First-principles data

vdW-DF predicts that ordered Sn0.2Si0.3Ge0.5 in I-4m2 (+2.4% (001) biaxial strain) has a volume of 27.5 Å³ per atom.

GGA-PBE predicts that Fe3Pt3PdNi5 in Pm (+1.5% uniaxial strain along [100]) has a lattice constant a of 5.353 Å, a lattice constant b of 3.678 Å, a lattice constant c of 8.339 Å, a density of 12.29 g/cm³, a mean distance to the nearest neighbour of 2.547 Å and a shortest distance from Fe to its first shell of neighbours of 2.482 Å.

HSE06@PBE predicts that a two-dimensional crystal of Tl2O has an ionization potential of 5.31 eV.

GGA-PBE gives PtAs2 in C2/c (remark: without LO-TO splitting) a highest zone-center phonon frequency of 280 cm⁻¹.